compound & system & method & remark & weakest principal phosphorus-31 hyperfine coupling [MHz] & ³¹P hyperfine parameter A_yy (principal value of intermediate magnitude) [MHz] & ³¹P A-tensor principal component of greatest magnitude [MHz] \\
\hline
InP & complex of nitrogen on the phosphorus site and oxygen on the phosphorus site, charge 0, spin 1/2, about Cs symmetry, nucleus: P with 4 In at 2.56 Å, 6.55 Å from the atom with the most spin, mean of 2 alike & hybrid DFT (HSE06) & the isotropic part lacks core polarization & 31.5 & 32.1 & 43.0 \\